Ba2Mg3Ge (R-3m) by OFR2 -> density of states N(E) averaged over approximately EF ± 0.2 eV 0.691 states/eV per atom
InPO4 (F-43m) by vdW-DF2 -> VRH shear modulus G 3.77 GPa, Hill Young's modulus EH 11.13 GPa, stiffness matrix element C11 81.81 GPa, stiffness matrix element C12 78.53 GPa, stiffness matrix element C44 6.50 GPa
cubic Mg7 Sn4 Zn1 (P-43m) by HSE06 -> density of states N(E) averaged over approximately EF ± 0.4 eV 0.096 states/eV per atom, VRH shear modulus G 28.89 GPa, Hill Young's modulus EH 71.49 GPa, stiffness matrix element C11 80.74 GPa, stiffness matrix element C12 27.70 GPa, stiffness matrix element C44 30.58 GPa
orthorhombic Cu2 Ir2 Mo3 W1 (C222) by r2SCAN -> heat of formation 0.1 eV atom⁻¹